First-principles data

TaVSi4 in Cm, no. 8, on the lattice of TaNbSi4 / HISS / density of states within about 0.2 eV of the Fermi level 0.395 states/eV per atom